Computed values

compound, space group, system, method, remark, substitution energy [eV]
Ba3V2O8, R-3m, "Zr substituting for V, 1 in 4", GGA-PBEsol, -, 2.1
rhombohedral In₅Al₂N₃As₄, "R3m, no. 160", "In-site Mg (MgIn) (site 5 of 5), on 1 of 15 sublattice sites", GGA-PBEsol, -, -0.9
coesite (SiO2), C2/c, "Bi substituting for Si (site 2 of 2), 1 in 8", vdW-DF2, doubtful: it includes the strain energy of another functional's geometry, 7.3
tetragonal SrPd₂GeP, "I4mm, no. 107", "Pd-site Li (LiPd), on 1 of 10 sublattice sites", r²SCAN, -, -0.1